First-principles data

crystal, space group, functional, result
Sc3InAl2N6, C2, DFT-PBEsol, computed smallest direct gap 1.700 eV
H3Cu2O3I, R-3m, DFT (r2SCAN), energy of formation -0.8 eV per atom